tetragonal Ni5AuIn2 (I4/mmm); SevenNet-l3i5 (machine-learned potential); C44 62.93 GPa; Poisson's ratio ν_H in the Hill approximation 0.348; polycrystalline longitudinal elastic wave velocity v_l 4.328 km/s; v_t (polycrystal) 2.089 km/s; elastic Debye temperature θ_D 289.1 K